Computed values

[PBEsol] Fe3Co5Pd2 (space group P3m1, #156), aluminum substituting for iron (Al_Fe) (site 3 of 3), 16.7% Al-doped: near-Fermi-level density of states (DOS, window half-width ≈ 0.4 eV) = 1.199 states/eV per atom, spin polarization ratio near the Fermi energy = -45.52 %, total magnetic moment per cell = 29.95 Bohr magnetons, max. atomic spin moment ms = 2.685 Bohr magnetons
[HLE17] La2Y2O (space group P4/mmm, #123): near-Fermi-level density of states (DOS, window half-width ≈ 0.4 eV) = 1.628 states/eV per atom
[LDA] Ga2NAs (space group R3m, #160), neutral gallium-on-arsenic antisite (Ga_As), supercell size: 28 atoms: near-Fermi-level density of states (DOS, window half-width ≈ 0.4 eV) = 0.171 states/eV per atom
[r2SCAN] SrLaPd2As2 (space group P-3m1, #164) (remark: doubtful): near-Fermi-level density of states (DOS, window half-width ≈ 0.4 eV) = 0.302 states/eV per atom
[PBEsol] HfPdNiAl (space group P-3m1, #164), neutral aluminum self-interstitial (Al_i), supercell size: 32 atoms: near-Fermi-level density of states (DOS, window half-width ≈ 0.4 eV) = 0.509 states/eV per atom
[HSE06] Ir2ZnGa (space group P4/mmm, #123): near-Fermi-level density of states (DOS, window half-width ≈ 0.4 eV) = 0.197 states/eV per atom
[HSE06] Ir2Ni4In2C (space group P4/mmm, #123): near-Fermi-level density of states (DOS, window half-width ≈ 0.4 eV) = 0.242 states/eV per atom
[SCAN+rVV10] V2W (space group Fd-3m): near-Fermi-level density of states (DOS, window half-width ≈ 0.4 eV) = 0.626 states/eV per atom